First-principles data

According to r2SCAN+rVV10//rev-vdW-DF2, the reaction Ru(EtCp)(dmpd)* → Ru(cyclo[C(CH2CH3)CCHCHCH])(dmpd)* + H* on Ru(10-15) precovered with 5.9 CO per nm² (1.69 nm² cell, dmpd: 2,4-dimethylpentadienyl) (remark: the same calculation in rev-vdW-DF2 missed its lab check on clean surfaces' barriers; the barrier may be too high, as the path starts above the reactants' lowest state; any barrier to entering the layer is left out) has an energy of the transition state relative to the gas-phase reactant of -2.84 eV.
At the RPBE//rev-vdW-DF2 level, the dissociation of adsorbed HCOOH into adsorbed CHOH and O on Rh(111) at an EtCp precoverage of 1.9 nm⁻² (lateral cell area: 1.57 nm²) (remark: any barrier to entering the layer is left out) shows an energy of the transition state relative to the gas-phase reactant of 1.00 eV.
According to optB88-vdW//rev-vdW-DF2, the elementary step MoBr4* → MoBr3* + Br* on CO-covered Mo(110) with 10.7 preadsorbed CO per nm² (lateral cell area: 1.12 nm²) (remark: the same calculation in rev-vdW-DF2 missed its lab check on clean surfaces' barriers; any barrier to entering the layer is left out) has an energy of the transition state relative to the gas-phase reactant of -1.42 eV.
At the rev-vdW-DF2 level, the reaction Ta(CH3)3Cl2* → Ta(CH2)(CH3)2Cl2* + H* on Si-terminated TaSi2(10-12) precovered with 7.9 Cl per nm² (1.53 nm² cell) (remark: this method missed its lab check on clean surfaces' barriers; the surface itself rearranges; counts from the reactant's rearranged layer; the top may be too high, as its layer is in a higher form than the reactant's; may include a further rebuilding of the surface) shows an energy of the transition state relative to the gas-phase reactant of 1.89 eV.
At the RPBE//rev-vdW-DF2 level, the reaction TiCpCl3* → TiCpCl2* + Cl* on Si-terminated C54-TiSi2(111) precovered with 17.6 Ti per nm² (lateral cell area: 1.36 nm²) shows an energy of the transition state relative to the gas-phase reactant of -2.43 eV.
At the r2SCAN+rVV10//rev-vdW-DF2 level, the reaction Ir(C2H4)2(Cp)* → Ir(C2H4)(Cp)* + C2H4* on Ir(211) precovered with 7.7 CO per nm² (lateral cell area: 1.82 nm²) (remark: the same calculation in rev-vdW-DF2 missed its lab check on clean surfaces' barriers; any barrier to entering the layer is left out) shows an energy of the transition state relative to the gas-phase reactant of -2.25 eV.
According to r2SCAN+rVV10//rev-vdW-DF2, scission of SiH3CH3* into CH3* and SiH3* on Si-terminated MoSi2 (112) in its tetragonal form, precovered with 9.7 CO per nm² (lateral cell area: 1.24 nm²) (remark: the same calculation in rev-vdW-DF2 missed its lab check on clean surfaces' barriers; the layer has a lower arrangement that the search missed; the barrier may be too high, as the path starts above the reactants' lowest state; the surface itself rearranges; counts from the reactant's rearranged layer; the top may be too high, as its layer is in a higher form than the reactant's; may include a further rebuilding of the surface; only an estimate, as no saddle converged) has an energy of the transition state relative to the gas-phase reactant of 2.48 eV.
At the rev-vdW-DF2 level, the reaction AlH3(N(CH3)3)* → AlH3* + N(CH3)3* on Al/Ni-terminated NiAl(110) precovered with 3.0 (EtCp) per nm² (1.64 nm² cell) (remark: this method missed its lab check on clean surfaces' barriers; the layer rearranges into a higher form than its reference, and a lower one may exist; any barrier to entering the layer is left out; only an estimate, as no saddle converged) shows an energy of the transition state relative to the gas-phase reactant of -0.48 eV.
At the RPBE//rev-vdW-DF2 level, the reaction SiH3CH3* → CH3* + SiH3* on Si-terminated NbSi2(10-12) precovered with 5.2 I per nm² (1.53 nm² cell) (remark: the surface itself rearranges; the layer rearranges into a higher form than its reference, and a lower one may exist; a lower path, on which other bonds change too, may exist) shows an energy of the transition state relative to the gas-phase reactant of 2.54 eV.
According to rev-vdW-DF2, SiH3OC(CH3)(CHC(CH3)(O))(a) → SiH2OC(CH3)(CHC(CH3)(O))(a) + H(a) over NiSi(010) (Ni/Si-terminated, axes b < a < c) (remark: this method missed its lab check; the barrier may be too low, as DFT didn't follow the whole path) has an energy of the transition state relative to the gas-phase reactant of -2.94 eV.
According to r2SCAN+rVV10//rev-vdW-DF2, SiH3CH3* → SiH2CH3* + H* on Si-terminated PtSi(011) (b < a < c) with 7.6 F nm⁻² preadsorbed (lateral cell area: 1.58 nm²) (remark: the same calculation in rev-vdW-DF2 missed its lab check on clean surfaces' barriers; the layer has a lower arrangement that the search missed; the saddle has no imaginary mode on a rigid slab; the surface itself rearranges; counts from the reactant's rearranged layer; the top may be too high, as its layer is in a higher form than the reactant's; may include a further rebuilding of the surface; any barrier to entering the layer is left out) has an energy of the transition state relative to the gas-phase reactant of 0.11 eV.
According to RPBE//rev-vdW-DF2, the reaction Cu(hfac)(cod)* → Cu(CF3C(O)CC(CF3)O)(cod)* + H* on Al-terminated θ-CuAl2(001) precovered with 21.9 Cu per nm² (1.83 nm² cell, cod: 1,5-cyclooctadiene, hfac: hexafluoroacetylacetonate) (remark: the barrier may be far too high, as the path may not begin at the reactant's lowest pose; counts from the reactant's rearranged layer; the top may be too high, as its layer is in a higher form than the reactant's; the layer is metastable) has an energy of the transition state relative to the gas-phase reactant of 1.46 eV.
At the rev-vdW-DF2 level, the reaction IrCl(CO)3* → IrCl(CO)2* + CO* on Si-terminated IrSi(011) (axes b < a < c) precovered with 3.8 N(CH3)2 per nm² (lateral cell area: 1.57 nm²) (remark: this method missed its lab check on clean surfaces' barriers; the saddle has no imaginary mode on a rigid slab; any barrier to entering the layer is left out) shows an energy of the transition state relative to the gas-phase reactant of -2.30 eV.
At the r2SCAN+rVV10//rev-vdW-DF2 level, Al(CH3)2Cl* → Al(CH3)2* + Cl* on F-precovered, Al-terminated Al3Ta(110) (15.1 F/nm²) (lateral cell area: 1.4 nm²) (remark: the same calculation in rev-vdW-DF2 missed its lab check on clean surfaces' barriers; the layer has a lower arrangement that the search missed; the surface itself rearranges; counts from the reactant's rearranged layer; the search may have missed a lower arrangement of the layer; may include a further rebuilding of the surface; any barrier to entering the layer is left out) shows an energy of the transition state relative to the gas-phase reactant of -1.96 eV.